DFT results

Task: estimate the HSE06 result for the F-Lu pair (F_{O}–Lu_{Hf}) in monoclinic HfO₂ (3-fold Hf-coordinated O site, mean distance 2.08 Å, total magnetic moment 1 μB for q = +1 and 0 μB for q = 0) (remark: from an extrapolated curve; such values missed their lab check).
Answer: ΔE_rel at q = +1, initial geometry q = 0 1.00 eV and S (q = +1, from the q = 0 geometry) 32

Task: estimate the HSE06 result for the F-vacancy pair (F_{O}–V_{O}) in quartz (O₂Si) (P3₂21) (N↑ − N↓ equivalent to 0 μB at q = +3 and 1 μB at q = +2, higher-lying local minimum at q = +2) (remark: one charge is never the lowest (negative U); the pair isn't bound at some charges; an unsure charge correction; such values missed their lab check).
Answer: ΔE_rel at q = +3, initial geometry q = +2 2.27 eV

Q: What does DD-r2SCAN give for the Ca-P pair (Ca_{Ga}–P_{N}) in GaN (N↑ − N↓ equivalent to 1 μB at q = +2 and 0 μB at q = +1, higher-lying local minimum at q = +1) (remark: it has rearranged away from the named sites; one charge is never the lowest (negative U); such values missed their lab check)?
A: The ΔE_rel at q = +2, initial geometry q = +1 is 0.72 eV, the S (q = +2, from the q = +1 geometry) is 24, the 1D effective phonon energy ħΩ, charge +2, +2/+1 CCD is 26 meV, the ΔE_rel at q = +1, initial geometry q = +2 is 0.79 eV, the S (q = +1, from the q = +2 geometry) is 26 and the 1D effective phonon energy ħΩ, charge +1, +2/+1 CCD is 27 meV.

Q: What does HISS give for interstitial Fe in α-Al2O3 (R-3c) (net spin 3 μB at charge +1 and 2 μB at charge 0) (remark: such values missed their lab check)?
A: The ΔE_rel at q = +1, initial geometry q = 0 is 1.32 eV, the S (q = +1, from the q = 0 geometry) is 16, the 1D effective phonon energy ħΩ, charge +1, +1/0 CCD is 76 meV, the ΔE_rel at q = 0, initial geometry q = +1 is 1.29 eV, the S (q = 0, from the q = +1 geometry) is 16 and the 1D effective phonon energy ħΩ, charge 0, +1/0 CCD is 75 meV.

Task: estimate the HSE06 result for the H interstitial (Hᵢ) in SeZn (total magnetization (μB): 0 for q = +1, 1 for q = 0) (remark: a lower electronic state was found; one charge is never the lowest (negative U); from an extrapolated curve; such values missed their lab check).
Answer: ΔE_rel at q = 0, initial geometry q = +1 1.38 eV

Q: What does HSE06 give for Ga-site Zr (Zr_{Ga}) in GaP (total magnetization (μB): 1 for q = 0, 2 for q = -1) (remark: such values missed their lab check)?
A: The ΔE_rel at q = 0, initial geometry q = -1 is 0.07 eV, the S (q = 0, from the q = -1 geometry) is 3.0, the 1D effective phonon energy ħΩ, charge 0, 0/-1 CCD is 20 meV, the ΔE_rel at q = -1, initial geometry q = 0 is 0.07 eV, the S (q = -1, from the q = 0 geometry) is 2.9 and the 1D effective phonon energy ħΩ, charge -1, 0/-1 CCD is 20 meV.

Q: What does r2SCAN give for the C-Sb pair (C_{Si}–Sb_{Si}) in Si (total magnetization (μB): 1 for q = 0, 0 for q = -1) (remark: one charge would lose its carrier to a band; from an extrapolated curve; such values missed their lab check)?
A: The ΔE_rel at q = -1, initial geometry q = 0 is 0.12 eV and the S (q = -1, from the q = 0 geometry) is 4.8.

Q: What does r2SCAN give for the N interstitial (Nᵢ) in baddeleyite (O₂Zr) (N↑ − N↓ equivalent to 0 μB at q = +1 and 1 μB at q = 0, higher-lying local minimum at q = +1) (remark: a lower electronic state was found; one charge is never the lowest (negative U); such values missed their lab check)?
A: The ΔE_rel at q = +1, initial geometry q = 0 is 1.65 eV.

Task: estimate the DD-RSH-CAM result for a substitutional Ba dopant (Ba_{Ge}) in Ge (remark: an unsure finite-size correction; not converged with the cell's size; a charge may not be stable; unreliable, as a larger cell changes the relaxation energy greatly; this method missed its lab check on levels).
Answer: relaxation energy for electron capture in charge state 0 0.21 eV

Task: estimate the r2SCAN result for the Ga-W pair (Ga_{Zn}–W_{In}) in GaInO₄Zn (P2/m) (ordered-cation cell, In site, coordination number 6 (O), d_avg = 2.19 Å, M = 1 μB (q = +3), M = 2 μB (q = +2)) (remark: the pair isn't bound at some charges; such values missed their lab check).
Answer: ΔE_rel at q = +3, initial geometry q = +2 0.85 eV, S (q = +3, from the q = +2 geometry) 19, 1D effective phonon energy ħΩ, charge +3, +3/+2 CCD 39 meV, 1D effective phonon energy ħΩ, charge +2, +3/+2 CCD 37 meV and FWHM at 0 K of the luminescence from hole capture by a centre of charge +2 0.47 eV

Task: estimate the DD-r2SCAN result for a native C interstitial (Cᵢ) in 3C-CSi (total magnetization (μB): 0 for q = +2, 1 for q = +1) (remark: a lower electronic state was found; such values missed their lab check).
Answer: ΔE_rel at q = +2, initial geometry q = +1 0.55 eV, S (q = +2, from the q = +1 geometry) 8.6, 1D effective phonon energy ħΩ, charge +2, +2/+1 CCD 60 meV, ΔE_rel at q = +1, initial geometry q = +2 0.59 eV, S (q = +1, from the q = +2 geometry) 8.9 and 1D effective phonon energy ħΩ, charge +1, +2/+1 CCD 62 meV

Q: What does HISS give for the Ag-vacancy pair (Ag_{Zn}–V_{Zn}) in OZn (total magnetization (μB): 0 for q = -1, 1 for q = -2) (remark: a lower electronic state was found; such values missed their lab check)?
A: The ΔE_rel at q = -1, initial geometry q = -2 is 0.73 eV, the S (q = -1, from the q = -2 geometry) is 19, the 1D effective phonon energy ħΩ, charge -1, -1/-2 CCD is 33 meV, the ΔE_rel at q = -2, initial geometry q = -1 is 0.81 eV, the S (q = -2, from the q = -1 geometry) is 22 and the 1D effective phonon energy ħΩ, charge -2, -1/-2 CCD is 32 meV.

Task: estimate the HISS result for Hf-site Au (Au_{Hf}) in HfO₄Zr (Pc) (total magnetization (μB): 1 for q = -2, 0 for q = -3) (remark: it has rearranged away from the named sites; such values missed their lab check).
Answer: ΔE_rel at q = -2, initial geometry q = -3 1.92 eV and ΔE_rel at q = -3, initial geometry q = -2 1.52 eV

Task: estimate the r2SCAN result for Se on O's site in beta-Ga2O3 (C2/m) (on the O site with 4 Ga neighbours at a mean 2.01 Å, net spin 0 μB at charge +4 and 1 μB at charge +3, in a metastable form at charge +3) (remark: it has rearranged away from the named sites; one charge is never the lowest (negative U); an unsure charge correction; such values missed their lab check).
Answer: ΔE_rel at q = +4, initial geometry q = +3 1.76 eV, S (q = +4, from the q = +3 geometry) 49, 1D effective phonon energy ħΩ, charge +4, +4/+3 CCD 32 meV and 1D effective phonon energy ħΩ, charge +3, +4/+3 CCD 36 meV

Q: What does HISS give for Al-site Ta (Ta_{Al}) in AlN (total magnetization (μB): 2 for q = 0, 3 for q = -1) (remark: such values missed their lab check)?
A: The ΔE_rel at q = 0, initial geometry q = -1 is 1.24 eV, the S (q = 0, from the q = -1 geometry) is 46, the 1D effective phonon energy ħΩ, charge 0, 0/-1 CCD is 23 meV, the ΔE_rel at q = -1, initial geometry q = 0 is 0.91 eV, the S (q = -1, from the q = 0 geometry) is 36 and the 1D effective phonon energy ħΩ, charge -1, 0/-1 CCD is 21 meV.

Task: estimate the HSE06 result for Y-site Hf (Hf_{Y}) in cubic O₃Y₂ (Ia3̄) (Y site surrounded by 6 O atoms averaging 2.28 Å away, m_tot(q = +1) = 0 μB, m_tot(q = 0) = 1 μB, q = +1 not in its ground-state configuration) (remark: from an extrapolated curve; such values missed their lab check).
Answer: ΔE_rel at q = 0, initial geometry q = +1 1.29 eV and S (q = 0, from the q = +1 geometry) 35

Task: estimate the HISS result for Ti-site Zn (Zn_{Ti}) in rutile O₂Ti (P4₂/mnm) (N↑ − N↓ equivalent to 0 μB at q = 0 and 1 μB at q = -1, higher-lying local minimum at q = -1) (remark: one charge is never the lowest (negative U); depends on the cell's size; such values missed their lab check).
Answer: ΔE_rel at q = 0, initial geometry q = -1 1.10 eV, S (q = 0, from the q = -1 geometry) 15, 1D effective phonon energy ħΩ, charge 0, 0/-1 CCD 69 meV, ΔE_rel at q = -1, initial geometry q = 0 0.98 eV, S (q = -1, from the q = 0 geometry) 14 and 1D effective phonon energy ħΩ, charge -1, 0/-1 CCD 64 meV

Task: estimate the r2SCAN result for Mg on C's site next to interstitial H in C (Fd-3m) (net spin 2 μB at charge +1 and 1 μB at charge 0) (remark: from an extrapolated curve; such values missed their lab check).
Answer: ΔE_rel at q = 0, initial geometry q = +1 0.10 eV and S (q = 0, from the q = +1 geometry) 1.6

Q: What does HISS give for La on Zr's site in ZrSiO4 (I41/amd) (net spin 2 μB at charge +1 and 1 μB at charge 0) (remark: from an extrapolated curve; such values missed their lab check)?
A: The ΔE_rel at q = +1, initial geometry q = 0 is 1.30 eV and the S (q = +1, from the q = 0 geometry) is 29.